First-principles data

According to r2SCAN, Au4 Ba1 Ga4 in I4/m has a ρph(300 K) along the best-conducting direction (r2SCAN) of 22.03 uOhm cm, a resistivity anisotropy ρ_max/ρ_min (r2SCAN) of 2.74, a phonon-limited resistivity at 77 K from the Ziman formula (r2SCAN) of 8.54 uOhm cm, a phonon-limited temperature coefficient of resistivity α (300 K) of 0.341 % per K, a τ_Drude (300 K, r2SCAN) of 11.8 fs and a ħω_p (r²SCAN) of 3.30 eV.